When Sn$_2$Zn$_2$Ba [P4/nmm] is calculated with GGA-PBE, the magnetization M is 0.00 μ_B/atom. We ran r2SCAN+rVV10 on La$_2$O$_2$Cl [P4/nmm] and found that its volume is 22.2 Å3/atom. We ran r²SCAN on FeSr$_3$Li$_2$N$_3$ [Pmmm] and found that its magnetization M is 0.00 μ_B/atom. When SnHfSeS$_2$ [Pnma] is calculated with r2SCAN+rVV10, the relative mass loss Δm/m$_0$ for the first S removal step is 7.3 %. We ran vdW-DF3-opt2 on NbOBr$_2$ [C2] and found that its D$_{calc}$ is 4.92 g/cm³ and its signed distance to the hull of all other phases (positive above) is -38 meV atom⁻¹. When Mn$_2$NaO$_4$ [P2/m] is calculated with r2SCAN+U, the computed E$_g$ is 1.35 eV. Experiment gives Ag0.5Au0.5 (alloy, Fm-3m) a formation enthalpy of -0.95 kcal/mol (solid solution). We ran r²SCAN on AuAg [I4$_1$/amd] and found that its E$_{form}$ is -0.08 eV atom⁻¹. When MgAgAs-type SnAuSc (NM calculation) is calculated with GGA-PBE, the D$_{calc}$ is 8.67 g/cm³ and the cohesive energy per atom is 4.22 eV atom⁻¹.